Calculations on SiO2 in P3121 (alpha-quartz phase) with DFT-r2SCAN yield a Bader charge of O (on the site beside 2 Si) of -1.64 e and a Bader charge of Si (on the site beside 4 O) of 3.27 e.
With r2SCAN on r2SCAN+rVV10 geometries, we obtain for a surface O atom (bonded to 3 Hf, and to Si of the adsorbate; 1.2 Å below the adsorbate-free surface's top heavy atom) beside reacted SiH3Cl (split into SiH3 (on Hf and O) and Cl (on Hf)) on hydroxylated monoclinic HfO2 (-111) facet with 2.3 terminal OH and 2.3 μ-OH groups per nm² (surface coverage 0.76 nm⁻²) (remark: other products may be lower) a Bader charge on O in the ground state of -1.48 e and a net Bader charge of the core-ionized oxygen atom, core-hole charge included of -0.90 e.